Calculated properties

1. reaction Mo(N(CH3)2)3* → Mo(N(CH3)2)2* + N(CH3)2* on Mo/Si-terminated tetragonal MoSi2(110): optB88-vdW//rev-vdW-DF2 (remark: this method puts whole depositions too far uphill) reaction energy for separately adsorbed reactants and products 0.15 eV
2. reaction Al(EtCp)Cl2* → Al(EtCp)Cl* + Cl* on Al/Ru-terminated RuAl(110): optB88-vdW//rev-vdW-DF2 (remark: this method puts whole depositions too far uphill; an adsorbate's ring lies on the surface, and has nearly left its metal) reaction energy for separately adsorbed reactants and products 0.22 eV
3. the reaction Ru(C6H6)(chd)* + O* → Ru(cyclo[CH2CHCHCHCHCH])(C6H6)* + OH* on Ru(10-11), chd: 1,3-cyclohexadiene: optB88-vdW//rev-vdW-DF2 (remark: this method puts whole depositions too far uphill; an adsorbate's ring lies on the surface, and has nearly left its metal) reaction energy for separately adsorbed reactants and products -2.83 eV
4. ZnF2(110) surface with one added formula unit of ZnF2, ligand transfer F* + HCl → Cl* + HF, which hands Cl to the added Zn atom (originally bonded to 5 F), periodic surface cell, 1.65 nm² in area: HSE06-D3(BJ)//r2SCAN+rVV10 (remark: not checked against measurements; the product has a lower form) E(separated products) − E(most strongly bound state found) 0.95 eV
5. ring cleavage of surface-bound cyclo[CCHCH(O)CHCH] to give the open-chain species CHCCHCHCHO* on Pt(111): r2SCAN+rVV10//rev-vdW-DF2 (remark: not checked against measurements) reaction energy for separately adsorbed reactants and products -0.57 eV
6. amorphous-phase Si4O5N2, reaction Si-O + H2 → Si-H + H-O of one molecule with one Si-O bond, attack at the Si of one SiO3N1 unit, 1.62 Å bond taken as typical, leaving O shared by 2 Si with a bridging angle of 124°: r2SCAN on r2SCAN+rVV10 geometries (remark: the same calculation in r2SCAN+rVV10 missed its lab check on reaction energies; a learned potential made the glass; the attacked bond doesn't fully break) energy change on reaction, starting from the free gas and the gas-free glass (negative when favoured) 2.13 eV
7. Ir(acac)(CO)2* → Ir(CO)2* + acac* on Ir(100), acac: acetylacetonate: rev-vdW-DF2 (remark: this method puts whole depositions too far uphill) reaction energy for separately adsorbed reactants and products -0.58 eV
8. MoCl5* + SiH3* → MoCl4* + SiH3Cl* step on the (110) surface of Mo5Si3 with Si termination: r2SCAN+rVV10//rev-vdW-DF2 (remark: this method puts whole depositions too far uphill; a bond is so stretched that an adsorbate may be little more than its pieces) reaction energy for separately adsorbed reactants and products -0.31 eV